{"formula": "thermal ALD of Cu on Cu(111) from [Cu(N,N'-diisopropylacetamidinate)]2, then Si2H6", "case": "doses: 10 Pa for 2 s then 100 Pa for 10 s, with 5 s purges, iPr-amd: N,N'-diisopropylacetamidinate", "xc": "a mean-field microkinetic model on rev-vdW-DF2 (worse than guessing on published processes)", "remark": "this model missed its lab check; the precursor already loosens a ligand as it lands; the model has no sink for the precursor's carbon, so any that stays limits growth; unlimited, CVD-like growth from an endless supply of gas, with solid SiC favoured", "net Cu growth per cycle (400 °C) [atoms/nm²]": 21000}
{"formula": "thermal ALD of CuAl2 on Al-terminated θ-CuAl2(001) from [Cu(iPr-amd)]2, then Al(CH3)3, then H2", "case": "doses: 10 Pa for 2 s then 100 Pa for 10 s then 100 Pa for 10 s, with 5 s purges, iPr-amd: N,N'-diisopropylacetamidinate", "xc": "a mean-field microkinetic model on optB88-vdW//rev-vdW-DF2 (worse than guessing on published processes)", "remark": "this model missed its lab check; the precursor already loosens a ligand as it lands; the model has no sink for the precursor's carbon, so any that stays limits growth; saturation is unsure, as dense layers rebuild the surface; no growth of CuAl2, with solid AlN favoured; that may be false, as this functional puts deposition too far uphill; not yet steady", "net Cu growth per cycle (300 °C) [atoms/nm²]": 0.032}